Calculated properties

RPBE//rev-vdW-DF2 run on the reaction CH3N* → CH2N* + H* on Al/Sc-terminated Al3Sc(111) finished: Ea from the adsorbed reactant = 1.02 eV
rev-vdW-DF2 run on elementary step *SiH3N(C(CH3)(NCH(CH3)2))(CH(CH3)2) → *iPr-amd + *SiH3 on CoSi(100) (Co/Si-terminated), iPr-amd: N,N'-diisopropylacetamidinate (remark: this method missed its lab check; a lower path, on which other bonds change too, may exist; it probably has a faster way to split) finished: Ea from the adsorbed reactant = 1.68 eV, energy of the activated complex relative to the reactant in the gas phase = -0.85 eV
RPBE//rev-vdW-DF2 run on decomposition of surface-bound Ru(cyclo-CH2CHCHCHCHCH) to adsorbed Ru and adsorbed cyclo-CH2CHCHCHCHCH on ruthenium (0001) (remark: the path may rise further; only an estimate, as no saddle converged) finished: Ea from the adsorbed reactant = 0.95 eV
optB88-vdW//rev-vdW-DF2 run on the reaction CH2CCHC* → CHCCHC* + H* on Al-terminated θ-CuAl2(001) (remark: the same calculation in rev-vdW-DF2 missed its lab check; the surface itself rearranges) finished: Ea from the adsorbed reactant = 1.28 eV
optB88-vdW//rev-vdW-DF2 run on C2H5* → CH3* + CH2* on Ni/Si-terminated NiSi(111) (remark: the same calculation in rev-vdW-DF2 missed its lab check) finished: Ea from the adsorbed reactant = 2.28 eV
optB88-vdW//rev-vdW-DF2 run on bond scission of adsorbed MoOBr2 that gives MoBr2* and O* on molybdenum (110) (remark: the same calculation in rev-vdW-DF2 missed its lab check; the saddle has no imaginary mode on a rigid slab; the barrier may be too low, as DFT didn't follow the whole path; the top lies below the separated reactants or products) finished: Ea from the adsorbed reactant = -0.01 eV
r²SCAN+rVV10//rev-vdW-DF2 run on loss of one Cl from SiClOC(CH3)(CHC(CH3)(O))* to form SiOC(CH3)(CHC(CH3)(O))* and Cl* on Si-terminated NiSi2(111) (remark: the same calculation in rev-vdW-DF2 missed its lab check) finished: Ea from the adsorbed reactant = 0.85 eV
optB88-vdW//rev-vdW-DF2 run on splitting of AlH2(N(CH3)3)* into AlH2* and N(CH3)3* on the Al/Co termination of CoAl(110) (remark: the same calculation in rev-vdW-DF2 missed its lab check) finished: Ea from the adsorbed reactant = 0.63 eV
r²SCAN+rVV10//rev-vdW-DF2 run on the reaction CoCp(CO)* → Co(Cp)* + CO* on Co(0001) (remark: the same calculation in rev-vdW-DF2 missed its lab check; the saddle has no imaginary mode on a rigid slab; the barrier may be far too high, as the path may not begin at the reactant's lowest pose; an earlier saddle may be higher) finished: Ea from the adsorbed reactant = 0.88 eV
RPBE//rev-vdW-DF2 run on SiFN(CH3)2* → SiN(CH3)2* + F* on the Si-terminated tetragonal WSi2(112) surface finished: Ea from the adsorbed reactant = 0.71 eV
RPBE//rev-vdW-DF2 run on reaction MoHCp2* → MoH(Cp)* + (Cp)* on Si-terminated Mo3Si(110) finished: Ea from the adsorbed reactant = 0.39 eV
RPBE//rev-vdW-DF2 run on *AlBr2I → *AlBrI + *Br on Al3Ta(110) (Al-terminated) finished: Ea from the adsorbed reactant = 0.29 eV, energy of the activated complex relative to the reactant in the gas phase = -1.24 eV
r²SCAN+rVV10//rev-vdW-DF2 run on the reaction C2H2* → CHC* + H* on Mo/N-terminated β-Mo2N(001) (remark: the same calculation in rev-vdW-DF2 missed its lab check) finished: Ea from the adsorbed reactant = 0.33 eV, energy of the activated complex relative to the reactant in the gas phase = -2.60 eV
RPBE//rev-vdW-DF2 run on elementary step Ta(CH3)(NH3)Cl2* → Ta(CH3)(NH2)Cl2* + H* on the N-terminated (10-11) surface of ε-phase TaN finished: Ea from the adsorbed reactant = 0.75 eV
optB88-vdW//rev-vdW-DF2 run on the reaction OSiO* → SiO* + O* on Si-terminated tetragonal MoSi2(112) (remark: the same calculation in rev-vdW-DF2 missed its lab check; the surface itself rearranges) finished: Ea from the adsorbed reactant = 1.02 eV
r²SCAN+rVV10//rev-vdW-DF2 run on reaction Rh(acac)(CO)2* → Rh(acac)(CO)* + CO* on Rh(211), acac: acetylacetonate (remark: the same calculation in rev-vdW-DF2 missed its lab check; the slab's lower magnetic state isn't used) finished: Ea from the adsorbed reactant = 0.13 eV, energy of the activated complex relative to the reactant in the gas phase = -4.64 eV
RPBE//rev-vdW-DF2 run on the reaction CNC(CH3)NCHO* → CNC(CH3)NCO* + H* on Ir(111) finished: Ea from the adsorbed reactant = 0.66 eV
RPBE//rev-vdW-DF2 run on reaction TaH2(Cp)* → TaH2* + (Cp)* on Si-terminated TaSi2(10-12) (remark: the surface itself rearranges; the path may rise further; the barrier may be far too high, as the path may not begin at the reactant's lowest pose; only an estimate, as no saddle converged) finished: Ea from the adsorbed reactant = 2.66 eV
r²SCAN+rVV10//rev-vdW-DF2 run on reaction Al(CH3CH(CH3)O)* → Al* + CH3CH(CH3)O* on Al-terminated γ-TiAl(110) (remark: the same calculation in rev-vdW-DF2 missed its lab check; the saddle has no imaginary mode on a rigid slab; the slab's lower magnetic state isn't used) finished: Ea from the adsorbed reactant = 0.94 eV
RPBE//rev-vdW-DF2 run on reaction cyclo[CH(SiCl2)CHCHCHCH]* → (Cp)* + SiCl2* on Sc/Si-terminated ScSi(010) (axes c < a < b) (remark: the program warned about an electronic state; the saddle is mainly another motion than the bond's breaking; further bonds break past the saddle) finished: Ea from the adsorbed reactant = 0.44 eV
optB88-vdW//rev-vdW-DF2 run on CH3C(O)CHCCH(ads) → CH2C(O)CHCCH(ads) + H(ads) on IrAl(110) with mixed Al/Ir termination (remark: the same calculation in rev-vdW-DF2 missed its lab check) finished: Ea from the adsorbed reactant = 0.99 eV
RPBE//rev-vdW-DF2 run on NiAl(110), Al/Ni-terminated: cyclo[C(CHCH3)CHCHCHCH]* → cyclo[C(CCH3)CHCHCHCH]* + H* (remark: the reactant is unbound in this method, so this means little) finished: Ea from the adsorbed reactant = 1.13 eV
rev-vdW-DF2 run on the reaction Si2Cl6* → SiCl2SiCl3* + Cl* on Si-terminated C49-TiSi2(021) (axes a < c < b) (remark: this method missed its lab check) finished: Ea from the adsorbed reactant = 0.42 eV, energy of the activated complex relative to the reactant in the gas phase = -0.06 eV
RPBE//rev-vdW-DF2 run on Ti(NH2)F3* → TiF3* + NH2* on N/Ti-terminated TiN(100) finished: Ea from the adsorbed reactant = 1.76 eV
r²SCAN+rVV10//rev-vdW-DF2 run on reaction Ru(cyclo[C(CHCH3)CHCHCHCH])* → Ru* + cyclo[C(CHCH3)CHCHCHCH]* on Ru/Si-terminated CsCl-type RuSi(110) (remark: the same calculation in rev-vdW-DF2 missed its lab check) finished: Ea from the adsorbed reactant = 2.04 eV
r²SCAN+rVV10//rev-vdW-DF2 run on the reaction Al(C2H5)Cl2* → AlCl2* + C2H5* on Al-terminated RuAl(100) (remark: the same calculation in rev-vdW-DF2 missed its lab check) finished: Ea from the adsorbed reactant = 1.28 eV, energy of the activated complex relative to the reactant in the gas phase = -1.10 eV
RPBE//rev-vdW-DF2 run on the reaction cyclo[CH(SiCl2)CHCHCHCH]* → cyclo[CH(SiCl)CHCHCHCH]* + Cl* on Si-terminated ZrSi2(021) (axes c < a < b) finished: Ea from the adsorbed reactant = 0.51 eV
optB88-vdW//rev-vdW-DF2 run on RhCl(CO)(ads) → Rh(CO)(ads) + Cl(ads) on RhAl(110) with mixed Al/Rh termination (remark: the same calculation in rev-vdW-DF2 missed its lab check) finished: Ea from the adsorbed reactant = 0.57 eV
RPBE//rev-vdW-DF2 run on hydrogen transfer from adsorbed SiH3N(C(CH3)(NCH3))(CH3) to the Cu(111) surface leaving adsorbed SiH2N(C(CH3)(NCH3))(CH3) (remark: it probably has a faster way to split; the reactant is unbound in this method, so this means little) finished: Ea from the adsorbed reactant = 0.03 eV